Q: What does DD-RSH-CAM give for interstitial Al in zinc-blende CdTe [F-43m]?
A: The shortest Al–Te separation, defect charge +3 is 2.63 angstrom.